Computed values

With r²SCAN+U, we obtain for SrCaFe2O5 (space group Pna2_1) a main component V_zz of the EFG tensor at Sr of 4.22 ×10²¹ V/m², an EFG asymmetry (Sr) of 0.33, an absolute value of the nuclear quadrupole coupling constant of strontium of 31.1 MHz, a highest zero-field quadrupole resonance frequency of the Sr nuclei of 5.14 MHz, a main component V_zz of the EFG tensor at Ca of 2.59 ×10²¹ V/m² and an EFG asymmetry (Ca) of 0.23.

With r²SCAN, we obtain for BaBePuN3 (space group P2_1/m) a main component V_zz of the EFG tensor at Ba of -16.1 ×10²¹ V/m², an EFG asymmetry (Ba) of 0.55, an absolute value of the nuclear quadrupole coupling constant of barium of 91.7 MHz, a highest zero-field quadrupole resonance frequency of the Ba nuclei of 48.1 MHz, a main component V_zz of the EFG tensor at Be of -0.56 ×10²¹ V/m² and an EFG asymmetry (Be) of 0.00.